AlLa3O6 in Cmc21 (element: O) was studied in r2SCAN, initial state alone, where its average O 1s binding energy in the initial-state approximation equals 525.89 eV and its site-to-site spread (max − min) of O 1s binding energies in the initial-state approximation equals 0.26 eV.
Within r2SCAN, initial state alone, monoclinic MoGd2O6 (element: O) is found to have an average O 1s binding energy in the initial-state approximation of 527.19 eV and a site-to-site spread (max − min) of O 1s binding energies in the initial-state approximation of 1.99 eV.